Calculated properties

amorphous HfO2 with 6.7 OH/nm², band of the bend of OH bonded to two Hf (mixed with the antisymmetric Hf-O stretch of O bonded to two Hf; the 2nd highest in wavenumber of 4 such; 2 modes per cell) at the reacting site after the step O-H* + HfCl4 → O-HfCl3* + HCl, 1.2 nm² supercell by r2SCAN+rVV10 (remark: such values missed their lab check in r2SCAN+rVV10; one small patch, and a learned potential made the glass; the product may have lower forms) → harmonic frequency ω of the band's lowest-frequency mode 811 1/cm, position of the band's highest-lying mode in the harmonic approximation 825 1/cm, harmonic wavenumber ν̃ probed by a surface-normal electric field 812 1/cm, harmonic wavenumber ν̃ probed by an in-plane electric field 822 1/cm
A-La2O3, O_i-Hf_La pair, charge +2, spin 1/2, about C1 symmetry, nucleus: La with 8 O at 2.34 to 3.14 Å, 4.88 Å from the atom with the most spin by DFT-HSE06 (remark: the isotropic part lacks core polarization) → ¹³⁹La Fermi contact hyperfine coupling 5.83 MHz, axial component T of the ¹³⁹La A-tensor (A∥ = a_iso + 2T) 4.32 MHz
diamond cubic Si (space group Fd-3m), Te on Si's site next to Te on Si's site, charge +1, spin 1/2, about C3v symmetry, nucleus: Te with 3 Si at 2.56 to 2.57 Å, part of the defect, 2.56 Å from the atom with the most spin by r2SCAN on HSE06 geometries (remark: probably depends on the cell's size) → ∫(ρ↑ − ρ↓) dV over the atom's Voronoi cell 0.023 electrons
a-SiO2 with 2.1 OSiMe3/nm² and 2.1 OH/nm², C atom (in C5H10O2; bonded to 4 C) of reacted tBuCOOH (turned into C6H13O2 (with CH3 from the slab, on Si)), adsorbed at a surface density of 0.69 × 10¹⁴ per cm² by r2SCAN+rVV10 (remark: one small patch, and a learned potential made the glass; the surface is metastable, as it has a lower form; other products may be lower) → smallest bond length d(C–C) 1.53 Å, length of the longest carbon–carbon bond 1.55 Å, vertical offset Δz from the highest non-H atom of the pre-adsorption surface 1.4 Å
OCHC(C)CHO* dissociation into CCCHO* and HCO* on Ir(100) by optB88-vdW//rev-vdW-DF2 (remark: not checked against measurements) → reaction energy with each species adsorbed separately 0.04 eV
Ta(NtBu)(NEt2)3 adsorbed on bare GaN(10-10), non-dissociative adsorption, θ = 0.55 nm⁻² by r2SCAN+rVV10 (remark: partly dissociated, with a bond stretched by over 18%) → deformation energy of the surface 1.00 eV, energy cost of distorting the adsorbate from its free geometry to its adsorbed geometry 4.21 eV, adsorbate-surface interaction energy E_int at the adsorbed geometry -8.88 eV, nonlocal dispersion component of E_ads -1.45 eV
alpha-Al2O3, Zn_Al-C_Al pair, charge +1, spin 1/2, about C1 symmetry, nucleus: O with 4 Al at 1.84 to 1.98 Å, 2.63 Å from the atom with the most spin by r2SCAN on HSE06 geometries → ¹⁷O NQCC 2.08 MHz, ∫(ρ↑ − ρ↓) dV over the atom's Voronoi cell 0.018 electrons
oxidative addition Ir(CH2CHCH2)(CO)2(g) + H2O(g) → IrH(CH2CHCH2)(OH)(CO)2(g) by ωB97X-D3(BJ) → distance in the product between the formerly bonded O and H atoms 2.56 Å, Mayer bond order between the formerly bonded O and H atoms in the product 0.02, distance between the newly bonded Ir and O atoms in the product 2.04 Å, MBO(Ir–O) for the new bond in the product 0.71, distance between the newly bonded Ir and H atoms in the product 1.60 Å, MBO(Ir–H) for the new bond in the product 0.83
wurtzite AlN (space group P63mc), interstitial Fe, charge +3, 1 unpaired electron by DFT-r2SCAN → Fe–N distance to the 3 nearest N neighbors 2.00 Å, spring constant along the Fe–N axis for each of the 3 nearest N atoms 6.5 eV/Å², distance from Fe to each of its 4th through 6th closest N neighbors 2.16 Å, radial spring constant between iron and the 4th to 6th closest nitrogen atoms 1.5 eV/Å², Fe–Al distance to the 3 nearest Al neighbors 2.22 Å, spring constant along the Fe–Al axis for each of the 3 nearest Al atoms 11.1 eV/Å²
wurtzite AlN with 8.33% Be and 8.33% Ge on the cation sublattice, unstressed, one Al40Be4Ge4N48 SQS, uniform polarity inversion across the flat-layer hexagonal state by r2SCAN+rVV10 → mean displacement of the anion sublattice relative to the cation sublattice 1.174 Å, path-averaged effective charge of an anion -2.98 e
H_i in a-In-Hf-O (In:Hf = 5:1), charge -1, H coordinated by 2 In (1.82 Å, 1.89 Å), nearest-neighbour O of H at 2.44 Å by DFT-r2SCAN (remark: a learned potential made the glass; this method's wavenumbers just missed their lab check) → frequency of the highest harmonic H mode 1706 1/cm, net atomic charge of H from Bader analysis -0.43 e
Ni-Al compound Ni2Al3 (space group P-3m1), Mn_Ni defect by RPBE on r2SCAN geometries (remark: not checked against measurements) → Mn impurity formation energy, referenced to bulk Mn and bulk Ni 1.65 eV